Relaxed structures from a DFT study of these cases:
- the reaction CH3O3S* → CH3O2S* + O* at a full inhibitor layer of methanesulfonic acid (bound by MeSO3H → CH3SO3* + ½ H2; 5.9 per nm²) on bare Mo(110)
- the reaction CH3O3S* → CH3* + O3S* at a full inhibitor layer of methanesulfonic acid (bound by MeSO3H → CH3SO3* + ½ H2; 5.9 per nm²) on bare Mo(110)

They can include metastable forms and reference structures, such as a clean host or a free molecule. Learned potentials proposed many of the starting structures, and made any amorphous part.

A slab (C9H27Mo88O27S9, net moment 1 μB), relaxed in r2SCAN+rVV10 with the first 44 atoms held:
160
Lattice="12.9631 0 0 -6.1003 11.8623 0 0 0 27.5" pbc="T T F"
Mo 6.482 0 6
Mo 9.15 0.539 6
Mo 11.819 1.078 6
Mo 1.525 1.618 6
Mo 4.194 2.157 6
Mo 6.863 2.696 6
Mo 9.532 3.235 6
Mo -0.762 3.774 6
Mo 1.906 4.314 6
Mo 4.575 4.853 6
Mo 7.244 5.392 6
Mo -3.05 5.931 6
Mo -0.381 6.47 6
Mo 2.288 7.01 6
Mo 4.957 7.549 6
Mo 7.625 8.088 6
Mo -2.669 8.627 6
Mo 0 9.166 6
Mo 2.669 9.706 6
Mo 5.338 10.245 6
Mo -4.957 10.784 6
Mo -2.288 11.323 6
Mo 0 0 8.223
Mo 2.669 0.539 8.223
Mo 5.338 1.078 8.223
Mo 8.007 1.618 8.223
Mo 10.676 2.157 8.223
Mo 0.381 2.696 8.223
Mo 3.05 3.235 8.223
Mo 5.719 3.774 8.223
Mo 8.388 4.314 8.223
Mo -1.906 4.853 8.223
Mo 0.763 5.392 8.223
Mo 3.431 5.931 8.223
Mo 6.1 6.47 8.223
Mo 8.769 7.01 8.223
Mo -1.525 7.549 8.223
Mo 1.144 8.088 8.223
Mo 3.813 8.627 8.223
Mo 6.482 9.166 8.223
Mo -3.813 9.706 8.223
Mo -1.144 10.245 8.223
Mo 1.525 10.784 8.223
Mo 4.194 11.323 8.223
Mo 9.157 0.525 10.449
Mo 4.195 2.175 10.435
Mo 4.558 4.828 10.433
Mo 7.237 5.388 10.437
Mo -3.038 5.952 10.426
Mo 4.95 7.547 10.445
Mo -2.67 8.616 10.435
Mo 2.683 9.712 10.445
Mo 5.338 10.254 10.437
Mo -2.285 11.329 10.443
Mo 11.805 1.077 10.471
Mo 1.544 1.628 10.452
Mo 6.86 2.683 10.46
Mo 9.542 3.228 10.453
Mo -0.749 3.789 10.458
Mo 1.908 4.322 10.459
Mo -0.375 6.476 10.455
Mo 2.28 7.005 10.467
Mo 7.619 8.092 10.457
Mo -0.01 9.153 10.452
Mo -4.966 10.789 10.462
Mo 0.38 11.855 10.464
Mo 2.741 0.601 12.578
Mo 8.025 1.63 12.594
Mo 10.659 2.189 12.597
Mo 0.468 2.669 12.557
Mo 5.748 3.704 12.628
Mo 8.407 4.38 12.557
Mo -1.882 4.854 12.552
Mo 3.376 5.928 12.601
Mo 6.03 6.416 12.566
Mo 8.746 7.049 12.603
Mo 1.123 8.053 12.601
Mo 3.853 8.694 12.586
Mo 6.475 9.142 12.627
Mo -3.843 9.737 12.593
Mo -1.191 10.181 12.605
Mo 1.52 10.806 12.633
Mo 6.846 11.816 12.625
Mo 5.369 1.034 12.659
Mo 0.732 5.394 12.666
Mo 4.186 11.362 12.749
Mo 3.093 3.268 12.778
Mo -1.573 7.534 12.753
O -1.854 3.721 14.499
O 1.232 10.874 14.642
O 5.564 0.733 14.696
O 8.076 1.917 14.734
O 3.128 6.193 14.719
O 8.429 7.183 14.718
O -3.949 9.997 14.716
O -1.088 10.26 14.686
O 2.622 0.521 14.775
O 0.317 2.638 14.766
O 3.295 3.437 14.841
O 6.122 3.442 14.759
O 8.375 4.332 14.75
O 0.156 5.08 14.82
O 6.104 6.45 14.753
O -1.71 7.489 14.811
O 1.371 7.906 14.8
O 3.725 8.555 14.781
O 6.587 8.83 14.824
O 4.037 11.406 14.789
O -5.799 11.638 14.808
S 7.517 3.215 15.184
S -0.497 3.799 15.169
S 2.745 7.535 15.197
S 7.063 7.477 15.193
S -4.405 11.317 15.187
S -0.104 11.244 15.324
S 3.992 11.802 16.247
S 3.453 3.789 16.308
S -2.061 7.411 16.281
O 10.721 1.231 16.416
H 4.74 1.835 16.506
H 5.985 10.603 16.495
O 4.541 4.698 16.582
O -2.677 6.138 16.593
H 0.093 6.6 16.707
H -0.002 8.383 16.831
O -2.773 8.576 16.758
O 2.689 11.647 16.844
C 7.528 3.149 16.932
C -0.772 3.757 16.883
O 2.176 4.19 16.869
C 2.814 7.439 16.943
C 7.171 7.404 16.937
H 4.558 9.62 16.873
C -4.363 11.227 16.937
H 3.044 1.579 16.959
C 3.891 2.247 17.046
C 5.03 10.588 17.006
H -1.23 2.792 17.087
H -1.456 4.579 17.095
C -0.487 7.441 17.076
H 7.181 2.156 17.216
H 8.56 3.289 17.249
H 7.371 6.366 17.194
H 3.849 7.208 17.19
H 8.025 8.018 17.226
H -4.929 10.349 17.235
H -3.322 11.104 17.23
H 1.29 0.274 17.335
H 0.204 3.874 17.348
H 6.857 3.926 17.293
H 2.194 6.6 17.253
H 6.231 7.747 17.361
H 2.484 8.391 17.355
H 4.126 2.448 18.09
H -0.673 7.363 18.146
H 5.119 10.848 18.06
H -1.282 10.144 18.285
H 0.327 11.083 18.436
C -0.61 10.759 18.866
H -0.861 11.022 19.883
